Compound  Symmetry  Method  Closest H–O contact distance [Å]  Closest H–C contact distance [Å]  Closest C–O contact distance [Å]  Closest N–C contact distance [Å]  Closest Yb–O contact distance [Å]
C12H12N2O16Yb2  No. 2  r2SCAN+rVV10  0.97  1.09  1.25  1.33  2.22